[revPBE] ordered Sn0.25Si0.25Ge0.5 in P3m1, #156, neutral tin vacancy, 36-atom cell: density of states within about 0.4 eV of the Fermi level = 0.201 states/eV per atom
[DFT-PBE] (101)-oriented RhPb2 surface in I4/mcm, #140, 8.9 Å film: mean distance to the nearest neighbour = 2.808 Å, distance between the film's outermost nuclei = 7.325 Å, shortest distance between two atoms = 2.716 Å